Calculations on IrKTe$_{2}$ (space group R$\bar{3}$m, No. 166) with r2SCAN+rVV10 yield a net moment of 0.00 μB per atom. With r2SCAN, we obtain for LiBaF3 (space group Pm-3m) a net moment of 0.00 μB per atom. Calculations on SnAl$_{28}$C$_{20}$ (space group R$\bar{3}$, No. 148) with r2SCAN yield a net moment of 0.00 μB per atom. Calculations on Cs$_{6}$K$_{6}$Ge$_{8}$Ta$_{6}$Si$_{4}$O$_{45}$ (space group P3, No. 143) with r2SCAN yield a net moment of 0.00 μB per atom. With r2SCAN, we obtain for Zr2Be16Al (space group R3m) a net moment of 0.00 μB per atom. With LDA, we obtain for NiPrGe$_{3}$ (space group I4mm, No. 107) (remark: 4f moments left out) a net moment of 0.00 μB per atom. With r2SCAN, we obtain for CdP2H (space group C2/c) a net moment of 0.00 μB per atom. With r2SCAN, we obtain for Ga$_{2}$Ni$_{3}$Te$_{2}$ (space group R$\bar{3}$m, No. 166) a net moment of 0.00 μB per atom. With r2SCAN, we obtain for Sn$_{4}$Ga$_{5}$Sc$_{15}$ (space group Cmcm, No. 63) a net moment of 0.00 μB per atom. Calculations on MgNa$_{3}$P$_{2}$O$_{6}$N (space group C222$_{1}$, No. 20) with r2SCAN+rVV10 yield a net moment of 0.00 μB per atom. Calculations on AcTlTe$_{2}$ (space group R$\bar{3}$m, No. 166) with r2SCAN+rVV10 yield a net moment of 0.00 μB per atom. With r2SCAN+rVV10, we obtain for Mg6AsPN2 (space group I-42m) a net moment of 0.00 μB per atom. Calculations on Ga$_{2}$MgTe$_{4}$ (space group I$\bar{4}$, No. 82) with r2SCAN+rVV10 yield a net moment of 0.00 μB per atom. With r2SCAN, we obtain for La$_{2}$Si$_{3}$O$_{9}$ (space group P6$_{3}$/m, No. 176) a net moment of 0.00 μB per atom. Calculations on Ba23YBiTh7S56 (space group Amm2) with r2SCAN+rVV10 yield a net moment of 0.00 μB per atom. Calculations on Ni$_{2}$GeP (space group Pbca, No. 61) with r2SCAN yield a net moment of 0.00 μB per atom.